Simulation summary

compound & symmetry & functional & result \\
\hline
Na$_{4}$CdSi$_{2}$Se$_{6}$ & C2 & r2SCAN shifted to the HSE06 gap & refractive index at long wavelengths 2.28; electronic permittivity 5.19; refractive index at 589 nm 2.40; birefringence at long wavelengths 0.124; birefringence at 589 nm 0.146; Abbe number 14 \\
C$_{20}$H$_{20}$N$_{4}$O$_{6}$S$_{2}$ & P$\bar{1}$ & r2SCAN+rVV10 shifted to the HSE06 gap & refractive index at long wavelengths 1.83; electronic permittivity 3.35; refractive index at 589 nm 1.89; birefringence at long wavelengths 0.449; birefringence at 589 nm 0.520; Abbe number 17 \\
NaYO$_{2}$ & C2/c & r2SCAN shifted to the HSE06 gap & refractive index at long wavelengths 1.81; electronic permittivity 3.29; refractive index at 589 nm 1.84; birefringence at long wavelengths 0.050; birefringence at 589 nm 0.054; Abbe number 41 \\
LiSr$_{2}$(CN$_{2}$)I$_{3}$ & Fd$\bar{3}$m & r2SCAN shifted to the HSE06 gap & refractive index at long wavelengths 1.99; electronic permittivity 3.96; refractive index at 589 nm 2.04; Abbe number 27; onset of direct absorption at 1 per μm 5.38 eV; calculated onset above band gap 0.11 eV \\
Rb$_{2}$AsF$_{5}$ & Cmcm & r2SCAN shifted to the HSE06 gap & refractive index at long wavelengths 1.54; electronic permittivity 2.37; refractive index at 589 nm 1.55; birefringence at long wavelengths 0.068; birefringence at 589 nm 0.072; Abbe number 55 \\
BaNdZn$_{3}$GaO$_{7}$ & P6$_{3}$mc & r2SCAN shifted to the HSE06 gap & refractive index at long wavelengths 1.88; electronic permittivity 3.52; refractive index at 589 nm 1.91; birefringence at long wavelengths 0.011; birefringence at 589 nm 0.011; Abbe number 31 \\
MnPaP$_{2}$N$_{6}$ & C2/c & r2SCAN shifted to the HSE06 gap & refractive index at long wavelengths 2.54; electronic permittivity 6.47; refractive index at 589 nm 2.72; birefringence at long wavelengths 0.310; birefringence at 589 nm 0.349; onset of direct absorption at 1 per μm 2.35 eV \\
wolframite-type NaScW$_{2}$O$_{8}$ & - & r2SCAN shifted to the HSE06 gap & refractive index at long wavelengths 2.08; electronic permittivity 4.34; refractive index at 589 nm 2.14; birefringence at long wavelengths 0.075; birefringence at 589 nm 0.083; Abbe number 28 \\
Cs$_{4}$TlF$_{5}$ & I4 & r2SCAN shifted to the HSE06 gap+SOC & refractive index at long wavelengths 1.62; electronic permittivity 2.63; refractive index at 589 nm 1.64; birefringence at long wavelengths 0.002; birefringence at 589 nm 0.002; Abbe number 41 \\
CsSrCuF6 & Imma & r2SCAN shifted to the HSE06 gap & refractive index at long wavelengths 1.57; electronic permittivity 2.48; refractive index at 589 nm 1.61; birefringence at long wavelengths 0.045; birefringence at 589 nm 0.063; Abbe number 20 \\
KTl2USe4 & P2/m & r2SCAN+rVV10 shifted to the HSE06 gap & refractive index at long wavelengths 2.83; electronic permittivity 8.01; refractive index at 589 nm 3.19; birefringence at long wavelengths 0.528; birefringence at 589 nm 0.548; onset of direct absorption at 1 per μm 1.23 eV \\
Mn$_{5}$Nb(PO$_{4}$)$_{6}$ & P1 & r2SCAN+U shifted to the HSE06 gap & refractive index at long wavelengths 1.80; electronic permittivity 3.23; refractive index at 589 nm 1.85; birefringence at long wavelengths 0.087; birefringence at 589 nm 0.102; Abbe number 14 \\